First-principles data

r²SCAN run on tetragonal yttrium lutetium gallium oxide Y2LuGaO (P4/mmm), pressure: 15 GPa (remark: without LO-TO splitting) finished: top optical phonon = 554 cm-1
DD-r²SCANH run on rhombohedral In4Se3S (R3m), +2% biaxial strain parallel to (0001) finished: calculated band gap = 1.15 eV
PBEsol run on hexagonal TiSi2C3 (P6_3mc), uniaxially strained by +2% along [0001] finished: calculated band gap = 1.03 eV
LDA run on orthorhombic platinum monogermanide finished: density of states within about 0.4 eV of the Fermi level = 0.278 states/eV per atom